pyridine adsorbed on amorphous SiO2 with 4.1 OH per nm², adsorbed without dissociation, 0.69/nm²
functional: r²SCAN+rVV10
remark: one small patch, and a learned potential made the glass; the surface is metastable, as it has a lower form
min. d(H···N), H-bond with surface O-H as the donor: 1.54 Å